Ta2S5 in C2/m / AM05 (remark: doubtful: it includes the strain energy of another functional's geometry) / formation energy: -0.6 eV/atom
Al3ZrHfC4 in P-6m2 / DFT (PBEsol) / formation energy: -0.5 eV/atom
Ti3TaSi4 in Pmmm / r2SCAN meta-GGA / formation energy: -0.4 eV/atom
CoCuRu in Imm2 / PET-OMat-S (machine-learned potential) / formation energy: 0.3 eV/atom